When BaSr2VF8 (P2/m) is calculated with r²SCAN+U, the maximum local spin magnetic moment μ_spin within a sphere is 2.31 Bohr magnetons.